## Ir₄SiGe₃ [R3]
DFT (r2SCAN) results
remark: without LO-TO splitting
maximum zone-center phonon frequency (no LO-TO splitting): 289 cm⁻¹

## InP, under biaxial strain of -4.5% in the (001) plane
DFT-PBEsol results
frequency of the lowest Γ-point optical mode (negative values denote imaginary frequencies): 304.3 cm⁻¹